[r2SCAN+U] orthorhombic manganese metagermanate (MnGeO3) [Pmma]: rigidity modulus = 76.7 GPa, modulus of elasticity = 203 GPa, Poisson ratio (ν) = 0.32, ρ_calc = 5.67 g cm⁻³, hydrostatic bulk modulus = 192 GPa, A^U = 2.1 [observed: MnGeO3 (orthopyroxene (enstatite type), Pbca): density 4.777 g/cm³ (X-ray lattice constants)]
[r2SCAN meta-GGA] rhombohedral V2GaC [R-3m]: rigidity modulus = 97.2 GPa, modulus of elasticity = 244 GPa, Poisson ratio (ν) = 0.26, ρ_calc = 6.38 g cm⁻³, hydrostatic bulk modulus = 167 GPa, A^U = 0.39 [observed: V2GaC (P63/mmc): density 6.39 g/cm³ (theoretical density from lattice parameters)]
[r2SCAN meta-GGA] alpha-NaTiO(PO4): rigidity modulus = 58.5 GPa, modulus of elasticity = 146 GPa, Poisson ratio (ν) = 0.25, ρ_calc = 3.35 g cm⁻³, hydrostatic bulk modulus = 91.5 GPa, A^U = 0.78
[r2SCAN+rVV10] monoclinic Ba3ScBi3 [P2_1/c]: rigidity modulus = 14.0 GPa, modulus of elasticity = 36.0 GPa, Poisson ratio (ν) = 0.29, ρ_calc = 6.08 g cm⁻³, hydrostatic bulk modulus = 28.5 GPa, A^U = 0.13
[r2SCAN meta-GGA] Sc3NiAl3Ge2 [P-62m]: rigidity modulus = 78.1 GPa, modulus of elasticity = 189 GPa, Poisson ratio (ν) = 0.21, ρ_calc = 4.60 g cm⁻³, hydrostatic bulk modulus = 108 GPa, A^U = 0.25
[r2SCAN meta-GGA] orthorhombic LaFeGa4 [Pmma]: rigidity modulus = 44.6 GPa, modulus of elasticity = 112 GPa, Poisson ratio (ν) = 0.25, ρ_calc = 7.13 g cm⁻³, hydrostatic bulk modulus = 75.4 GPa, A^U = 0.41
[r2SCAN meta-GGA] mullite-type Al8O5(BO4)(BO3)3: rigidity modulus = 94.4 GPa, modulus of elasticity = 236 GPa, Poisson ratio (ν) = 0.25, ρ_calc = 2.96 g cm⁻³, hydrostatic bulk modulus = 155 GPa, A^U = 0.37
[r2SCAN+rVV10] monoclinic Ag2In2SiSe6 [Cc]: rigidity modulus = 17.0 GPa, modulus of elasticity = 44.1 GPa, Poisson ratio (ν) = 0.30, ρ_calc = 5.58 g cm⁻³, hydrostatic bulk modulus = 36.4 GPa, A^U = 0.23 [observed: density 5.5941 g/cm³ (monoclinic, calculated from X-ray cell)]